DFT results

Crystal; Symmetry; System; Method; Remark; Result
ZrSi2; Cmcm; solute Be atoms, element-rich limits at μi = μi(pure element) or where a vacancy formation energy reaches zero, other compounds neglected; optB86b-vdW on r2SCAN geometries; the same calculation in r2SCAN missed its lab check; "Zr-rich equilibrium activation enthalpy of diffusion via V_Si, with its most stable site as the zero of energy 1.51 eV; Q (V_Si mechanism, equilibrium, Si-rich, from the most stable site) 2.51 eV"
NbSi2; P6_222; solute Ir atoms, element-rich limits at μi = μi(pure element) or where a vacancy formation energy reaches zero, other compounds neglected; r²SCAN; this method missed its lab check; "Nb-rich equilibrium activation enthalpy of diffusion via V_Si, with its most stable site as the zero of energy 2.02 eV; Q (V_Si mechanism, equilibrium, Si-rich, from the most stable site) 4.49 eV"
IrSi; Pnma; solute Al atoms, element-rich limits at μi = μi(pure element) or where a vacancy formation energy reaches zero, other compounds neglected; r²SCAN; this method missed its lab check; "Ir-rich equilibrium activation enthalpy of diffusion via V_Si, with its most stable site as the zero of energy 3.09 eV; Q (V_Si mechanism, equilibrium, Si-rich, from the most stable site) 5.79 eV"